DFT results

YAG (Y3Al5O12) in Ia-3d, Ag on Al's site, on the 16a site with 6 O neighbours at a mean 1.92 Å; HSE06; distance from the Ag atom to its nearest neighbour, O (charge +2) 1.97 Å; displacement of the Ag atom from the lattice site (charge +2) 0.00 Å; distance from the Ag atom to its nearest neighbour, O (charge +1) 1.98 Å; displacement of the Ag atom from the lattice site (charge +1) 0.00 Å; distance from the Ag atom to its nearest neighbour, O (charge 0) 2.11 Å; displacement of the Ag atom from the lattice site (charge 0) 0.00 Å
ordered Hf0.5Zr0.5O2 in Cmmm, #65, substitutional Ag on the Hf site (Ag_Hf); HSE06; distance from the Ag atom to its nearest neighbour, O (charge -2) 2.15 Å; displacement of the Ag atom from the lattice site (charge -2) 0.00 Å; distance from the Ag atom to its nearest neighbour, O (charge -3) 2.24 Å; displacement of the Ag atom from the lattice site (charge -3) 0.03 Å